r2SCAN gives Ta2InLuO8 (Cm, no. 8) an electron effective mass of 1.33 m_e.